Formula & Symmetry & System & Method & Remark & Result \\
\hline
AlMgZn & P31m & neutral Al antisite on the Zn site (next to 3 Al and 6 Mg), calculated in a cell of 27 atoms & optB88-vdW & - & density of states within about 0.4 eV of the Fermi energy 0.323 states/eV per atom \\
Ga$_6$Nd & P4/nbm & Lu-for-Nd substitution, on 1 of 4 sublattice sites & DFT (PBEsol) & - & density of states within about 0.4 eV of the Fermi energy 0.857 states/eV per atom; spin polarisation of the electronic states near the Fermi level 69.90 %; net spin magnetization integrated over the cell 10.27 Bohr magnetons; largest local spin magnetic moment μ$_{spin}$ 3.268 Bohr magnetons \\
Hf6InAl & P4/mmm & - & vdW-DF3-opt1 & - & density of states within about 0.4 eV of the Fermi energy 0.798 states/eV per atom \\
BTa & Cmcm & - & v2-sregTM & - & density of states within about 0.4 eV of the Fermi energy 0.209 states/eV per atom \\
Ag$_3$Li$_3$Zn & Amm2 & - & DFT (PBEsol) & doubtful: it relaxed to a cell whose proportions differ from the given one's by over 8% & density of states within about 0.4 eV of the Fermi energy 0.296 states/eV per atom; Li$_4$Ag$_3$–Zn$_4$Ag$_3$ mixing energy (I4/mmm endmembers as reference) -44.43 meV atom⁻¹ \\
Al$_{12}$NbZr$_3$ & P4mm & neutral Zr vacancy defect (site 1 of 3), calculated in a cell of 64 atoms & hybrid DFT (HSE06) & - & density of states within about 0.4 eV of the Fermi energy 0.228 states/eV per atom \\
C15 TaV$_2$ & Fd$\bar{3}$m & - & OFR2 & - & density of states within about 0.4 eV of the Fermi energy 1.425 states/eV per atom \\
Cr$_3$Ta$_4$ & Cmmm & vanadium-for-Ta substitution (15-fold site), on 1 of 16 sublattice sites & r2SCAN+SOC & - & density of states within about 0.4 eV of the Fermi energy 0.805 states/eV per atom \\
HfFe6Ge4Si2 & P6/mmm & Co substituting for Fe, 1 in 18 & DFT (PBEsol) & doubtful & density of states within about 0.4 eV of the Fermi energy 0.872 states/eV per atom; spin polarisation of the electronic states near the Fermi level -2.17 %; net spin magnetization integrated over the cell 1.175 Bohr magnetons; largest local spin magnetic moment μ$_{spin}$ 1.577 Bohr magnetons \\
AuCo$_2$Hf$_5$ & I4/mcm & Cu-for-Au substitution, on 1 of 4 sublattice sites & DFT (r2SCAN) & - & density of states within about 0.4 eV of the Fermi energy 0.847 states/eV per atom \\
Zr2TaC2N & P3m1 & B substituting for C (next to 3 Ta and 3 Zr), 1 in 8 & DFT (r2SCAN) & - & density of states within about 0.4 eV of the Fermi energy 0.247 states/eV per atom \\
Nb2Mo3 & R-3m & neutral Nb vacancy, 35-atom cell & hybrid DFT (HSE06) & - & density of states within about 0.4 eV of the Fermi energy 0.559 states/eV per atom \\
C$_6$Ca & P6$_3$/mmc & neutral interstitial Ca, calculated in a cell of 42 atoms & SCAN+rVV10 & doubtful: the cell, or its vacuum, may be too small for this result & density of states within about 0.4 eV of the Fermi energy 0.171 states/eV per atom \\
B1 NSc & - & neutral C interstitial defect, calculated in a cell of 32 atoms & TPSS & - & density of states within about 0.4 eV of the Fermi energy 0.135 states/eV per atom \\
rock-salt TaC & Fm-3m & Sb substituting for Ta, 1 in 27 & DFT (PBEsol) & - & density of states within about 0.4 eV of the Fermi energy 0.284 states/eV per atom \\
LaPt2Ag3 & P6/mmm & neutral Ag-on-Pt antisite, 36-atom cell & TM & - & density of states within about 0.4 eV of the Fermi energy 0.386 states/eV per atom \\
Cr$_5$V$_3$ & Im$\bar{3}$m & neutral vanadium antisite on the Cr site (next to 8 Cr), calculated in a cell of 32 atoms & hybrid DFT (HSE06) & - & density of states within about 0.4 eV of the Fermi energy 0.633 states/eV per atom \\
N$_2$TiZr & I4$_1$/amd & - & hybrid DFT (HSE06) & - & density of states within about 0.4 eV of the Fermi energy 0.352 states/eV per atom \\
Zr4GaGeC2 & P-6m2 & neutral Ge vacancy, 32-atom cell & hybrid DFT (HSE06) & - & density of states within about 0.4 eV of the Fermi energy 0.323 states/eV per atom \\
Al$_3$GaPd$_4$ & R3 & - & hybrid DFT (HSE06) & - & density of states within about 0.4 eV of the Fermi energy 0.232 states/eV per atom \\
C$_5$Ta$_2$Ti$_3$ & R$\bar{3}$m & Ge-for-C substitution (next to 6 Ti), on 1 of 20 sublattice sites & DFT (PBEsol) & - & density of states within about 0.4 eV of the Fermi energy 0.293 states/eV per atom \\
paramontroseite O$_2$V & Pnma & Y-for-vanadium substitution, on 1 of 8 sublattice sites & DFT (PBEsol) & - & density of states within about 0.4 eV of the Fermi energy 0.477 states/eV per atom; spin polarisation of the electronic states near the Fermi level 80.17 %; net spin magnetization integrated over the cell 6 Bohr magnetons; largest local spin magnetic moment μ$_{spin}$ 0.837 Bohr magnetons \\
AlTa & P6$_3$/mmc & - & DFT (PBEsol) & - & density of states within about 0.4 eV of the Fermi energy 0.520 states/eV per atom \\
Ag$_2$Cu$_4$FO$_7$ & P1 & middle one of the dopant pairs & DFT (PBEsol) & - & density of states within about 0.4 eV of the Fermi energy 0.475 states/eV per atom; pair interaction energy (negative = attractive) -0.105 eV \\
Se$_2$Te$_4$Zr$_3$ & P$\bar{3}$m1 & neutral Zr vacancy defect (next to 6 Se), calculated in a cell of 36 atoms & HSE06+D3(BJ) & - & density of states within about 0.4 eV of the Fermi energy 0.319 states/eV per atom \\
Ag6InAl & R-3 & Cd substituting for In, 1 in 4 & DFT (r2SCAN) & - & density of states within about 0.4 eV of the Fermi energy 0.273 states/eV per atom \\
AlB$_4$CrFe$_2$ & Pmmm & Ge-for-Al substitution, on 1 of 4 sublattice sites & hybrid DFT (HSE06) & - & density of states within about 0.4 eV of the Fermi energy 0.185 states/eV per atom; spin polarisation of the electronic states near the Fermi level -9.85 %; net spin magnetization integrated over the cell 21.96 Bohr magnetons; largest local spin magnetic moment μ$_{spin}$ 2.322 Bohr magnetons \\
Se$_4$Ti$_5$ & I4/m & Na-for-Ti substitution (7-fold site), 10% Na-doped & hybrid DFT (HSE06) & - & density of states within about 0.4 eV of the Fermi energy 0.473 states/eV per atom \\
Ti2TaW2N5 & P3m1 & neutral W-on-Ti antisite (site 1 of 2), 40-atom cell & hybrid DFT (HSE06) & - & density of states within about 0.4 eV of the Fermi energy 0.295 states/eV per atom \\
FeIrGa & P-62m & neutral O interstitial, 27-atom cell & SCAN+rVV10 & - & density of states within about 0.4 eV of the Fermi energy 0.441 states/eV per atom; spin polarisation of the electronic states near the Fermi level -18.28 %; net spin magnetization integrated over the cell 30.82 Bohr magnetons; largest local spin magnetic moment μ$_{spin}$ 3.209 Bohr magnetons \\
AuNiRhZn$_3$Zr$_3$ & P3 & neutral Au antisite on the Zr site, calculated in a cell of 27 atoms & r2SCAN+rVV10 & - & density of states within about 0.4 eV of the Fermi energy 0.590 states/eV per atom \\
MgTiPdIn & P4mm & - & optB88-vdW & - & density of states within about 0.4 eV of the Fermi energy 0.819 states/eV per atom \\